Simulation summary

PBEsol on r²SCAN geometries run on Ni2Si [Pnma], interstitial Rh (remark: not checked against measurements; it pushes an atom of Ni off its site) finished: solution energy (against bulk Rh) = 2.84 eV
binary-encounter-Bethe (BEB) theory on G0W0 levels//ωB97X-D3(BJ) run on gaseous Ti(tBu)Cl3, name: (tert-butyl)trichlorotitanium (remark: not checked against measurements) finished: total electron-impact ionization cross section at 70 eV = 25.2 Å², total electron-impact ionization cross section at 100 eV = 24.4 Å², total electron-impact ionization cross section at 200 eV = 19.1 Å², total electron-impact ionization cross section at 500 eV = 11.1 Å², total electron-impact ionization cross section at 1000 eV = 6.69 Å²
r²SCAN on HSE06 geometries run on wurtzite aluminum nitride, gallium–titanium defect pair (GaAl–TiAl), charge 0, spin 1/2, about C1 symmetry, nucleus: Ga with 4 N at 1.93 to 1.96 Å, part of the defect, 3.19 Å from the atom with the most spin (remark: the isotropic part lacks core polarization; in a test radical the isotropic part was over 25% off the all-electron value) finished: isotropic ⁶⁹Ga hyperfine coupling a = 77.4 MHz, axial ⁶⁹Ga hyperfine coupling b (A∥ = a + 2b) = 3.52 MHz
r²SCAN ΔSCF on r²SCAN+rVV10 geometries run on bare monoclinic-phase ZrO2 (-111) substrate, surface Zr atom (bonded to 6 O, and to C of the adsorbate; 0.9 Å below the adsorbate-free surface's top heavy atom) beside intact adsorbed GaEt3, adsorbed at an areal density of 0.75/nm² (remark: its lab check passed, but had no case like this; less sure for a transition metal in a compound) finished: core-level Zr 3d5/2 binding-energy shift (relative to the substrate's own line) = 0.02 eV, initial-state part of the Zr 3d5/2 shift (relative to the substrate's own line) = 0.07 eV, final-state (screening) part of the Zr 3d5/2 shift (relative to the substrate's own line) = -0.05 eV
LAK on r²SCAN geometries run on non-crystalline In–Ga–Zn oxide with [In]:[Ga]:[Zn] = 2:1:3, O atom (bonded to 1 In and 2 Zn at 1.90 to 2.12 Å), defect-free quenched configuration #6 (remark: such values missed their lab check; a learned potential made the glass) finished: quadrupole coupling C_Q of ¹⁷O = 3.54 MHz
r²SCAN with semicore states run on amorphous In-Ga oxide (In:Ga = 3:1), In atom (bonded to 6 O at 2.02 to 2.38 Å), defect-free, quenched sample 8 (remark: such values missed their lab check, which had only other elements; a learned potential made the glass) finished: quadrupole coupling C_Q of ¹¹⁵In = -332 MHz
r²SCAN on r²SCAN+rVV10 geometries run on bare Ta(110), C atom (in C2H5; bonded to 2 H and C, and to 3 Ta of the surface) of reacted GaEt3 (split into C2H5Ga (on Ta), C2H5 (on Ta), C2H4 (on Ta) and H (on Ta)), coverage 0.81 per nm² (remark: other products may be lower) finished: Bader charge of C (ground state) = -0.56 e, Bader charge of C (with the core hole, counting its charge) = -1.26 e, adsorbate's gain of Bader electrons with the core hole (which overstates the charge transfer) = 0.64
r²SCAN+rVV10 run on clean wurtzite ZnO(10-10) surface, reaction Sn(NMe2)4 → Sn(NMe2)3* + NMe2* (dissociative adsorption), 1.34 nm² supercell (remark: not checked against measurements; charge probably enters the slab's conduction band, so it's sensitive to the k-mesh and method) finished: reaction energy (from the separated reactants to the product) = -3.13 eV
RPBE run on Sb_4 adsorbed on the (2×2) O(hcp)/Ru(0001) surface at 0.25 ML O coverage, unreacted with the surface (remark: the same calculation in r2SCAN+rVV10 missed its lab check) finished: energy of the heaped or upright form less the flat-lying form = 1.52 eV
r²SCAN+rVV10 run on β-Si3N4(0001) surface with 6.0 NH2/nm² and 6.0 NH/nm², reaction N-SiH(NMe2)2* + NH3 + NH3 → N-SiH(NH2)(NMe2)* + HNMe2 + NH3 (co-reactant's ligand exchange; following N-H* + SiH(NMe2)3 → N-SiH(NMe2)2* + HNMe2; the grafted Si is bonded to one NH of the surface), cell area 1.50 nm² (remark: charges from the smooth valence density) finished: Bader charge of the reacting Si atom at the transition state = 3.03 e
r²SCAN with semicore states run on non-crystalline In–Ga–Zn oxide with [In]:[Ga]:[Zn] = 4:1:1, O atom (bonded to 4 In at 2.11 to 2.54 Å), defect-free quenched configuration #5 (remark: such values missed their lab check; a learned potential made the glass) finished: quadrupole coupling C_Q of ¹⁷O = 3.34 MHz
HSE06 run on tetragonal P42/nmc HfO2 co-doped with Sc on 6.25% of cation sites and H on 3.12% of anion sites, unstressed, disorder represented by a single Hf30Sc2O62H2 quasirandom cell (remark: not checked against measurements) finished: calculated band gap (counting any defect levels) = 6.0 eV
LAK on r²SCAN geometries run on non-crystalline In–Ga–Zn oxide with [In]:[Ga]:[Zn] = 1:4:1, O atom (bonded to 2 Ga and 1 Zn; 2.91 Å from the defect) at an O vacancy (charge +2; the missing O was bonded to 3 Ga; nearest metals Ga at 2.3 Å, Ga at 2.3 Å, Ga at 2.9 Å, Zn at 3.0 Å and Ga at 3.0 Å) (remark: such values missed their lab check; a learned potential made the glass; includes a lasting rearrangement of the glass) finished: quadrupole coupling C_Q of ¹⁷O = 4.94 MHz
transition-state theory on r²SCAN+rVV10 run on a-TiSi2O6, reaction Si-O + H2O → Si-OH + H-O of one molecule with one Si-O bond, at one 1.64 Å bond selected for low product energy, attacked Si coordinated by 4 O, leaving O by 1 Si and 1 Ti, Si–O–Ti angle 140° (remark: not checked against measurements; a learned potential made the glass; other bonds change too; may be several orders of magnitude too high; the search is unsure in glasses with a metal; includes the molecule's move from another atom, where it may react more easily; no tunnelling or back reaction) finished: log10 of the rate constant in s⁻¹ (once the molecule is beside the bond, 25 °C) = -5.9
HSE06-D3(BJ)//r²SCAN+rVV10 run on α-cristobalite SiO2(101) with 4.9 single silanols per nm², reaction O-SiH2(OH)* + H2O → O-SiH(OH)2* + H2 (co-reactant's ligand exchange; following O-H* + SiH2(NEt2)2 → O-SiH2(NEt2)* + HNEt2 and then O-SiH2(NEt2)* + H2O → O-SiH2(OH)* + HNEt2; the grafted Si is bonded to one O of the surface), 1.63 nm² cell (remark: r2SCAN+rVV10 missed its lab check on barriers; a higher saddle may lie on the way) finished: activation barrier (from the adsorbed state) = 1.55 eV, transition-state energy (relative to the separated reactants) = 0.79 eV, reverse barrier (from the adsorbed products) = 2.01 eV
PBEsol run on zinc-blende gallium arsenide [F-43m], argon interstitial (Ar_i), in the lowest-energy configuration along its migration path (remark: the same calculation in r2SCAN missed its lab check) finished: relaxation volume (charge 0) = 27.4 Å³
PBEsol on r²SCAN+rVV10 geometries run on a free-standing (111) film of 3 cation layers cut from monoclinic (P21/c) HfO2, with 4 × (O replaced by 2 F) on each face per 49 Å² cell (remark: not checked against measurements) finished: surface energy (mean of both faces, relative to the crystal and free HF and H2O at 0 K) = -0.7 J/m², energy relative to the bulk monoclinic (P21/c) phase and free HF and H2O at 0 K = -334.5 meV per cation, energy change from the bare film (per O replaced by 2 F, taking up HF and giving off H2O, negative if favorable) = -1.551 eV
ωB97M-V//ωB97X-D3(BJ) run on gas-phase dissociation NiF(iPr-amd) → Ni(iPr-amd) + F, iPr-amd: N,N'-diisopropylacetamidinato (remark: not checked against measurements) finished: bond dissociation energy at 0 K = 5.03 eV
ωB97X-D3(BJ) run on initial complex of Al(CH3)2Cl with SiH(CH3)3 on the gas-phase ligand-exchange pathway to AlH(CH3)Cl + Si(CH3)4, singlet spin state finished: entropy at 298 K and 1 bar relative to the separated reactants = -153.6 J/(mol K), Al-Si distance (additional bond between the two reactants) = 3.17 Å, Al-Si Mayer bond order (additional bond between the two reactants) = 0.12, total Hirshfeld charge on the first reactant's atoms = -0.17 e
r²SCAN+rVV10 on rescaled rev-vdW-DF2 geometries run on near-surface H diffusion into the Si-terminated Mo3Si(110) slab, adsorbed hydrogen at 10.3 atoms per nm² (7 per cell), only the most loosely bound atom below the surface, moving from its most favorable site at most 2.15 Å deep to the most favorable one between 2.15 and 4.3 Å deep (remark: not checked against measurements) finished: overall barrier (without zero-point energy) = 0.82 eV
harmonic transition-state theory on rev-vdW-DF2 run on reaction MoH2Cp2* → MoHCp2* + H* on Mo/Si-terminated tetragonal MoSi2(110) (remark: this method missed its lab check on barriers) finished: log10 of the forward rate constant in s⁻¹ (200 °C) = 9.6, log10 of the forward rate constant in s⁻¹ (300 °C) = 10.3, log10 of the forward rate constant in s⁻¹ (400 °C) = 10.7, log10 of the backward rate constant in s⁻¹ (300 °C, per site at unit coverages) = 12.5, log10 of the reaction probability per collision from the gas (300 °C) = 0.0
r2SCAN run on non-crystalline In–Ga–Zn oxide with [In]:[Ga]:[Zn] = 3:1:2, O atom (bonded to 3 In and 1 Zn; 2.47 Å from the defect) at interstitial H (charge -1; as H on metal; nearest metals Zn at 1.7 Å, In at 1.9 Å, In at 2.2 Å, In at 2.8 Å and In at 3.2 Å) (remark: such values missed their lab check; a learned potential made the glass; usually not the lowest form at this charge; the sign means little, as η is near 1) finished: quadrupole coupling C_Q of ¹⁷O = -2.11 MHz, field-gradient asymmetry η = 0.91
rev-vdW-DF2 run on bare Ir(111) substrate, ordered monolayer of the carboxylic acid C13H26O2 (R-COOH → RCOO* + ½ H2, R = dodecyl), 1-molecule cell, 3.93 molecules/nm² (remark: not checked against measurements) finished: work function of the uncoated surface = 5.78 eV
r²SCAN on HSE06 geometries run on HfZrO4 [Pc], F on O's site next to Y on Hf's site, polar orthorhombic phase, Hf and Zr in alternate (001) planes, charge -1, spin 1/2, on the O site with 1 Hf and 2 Zr at a mean 2.11 Å, about C1 symmetry, nucleus: Y with 7 O at 2.15 to 3.00 Å and 1 F at 2.32 Å, part of the defect, 3.9 Å from the atom with the most spin (remark: this charge is never the stable one) finished: net spin on the atom (in its Voronoi cell) = 0.001 electrons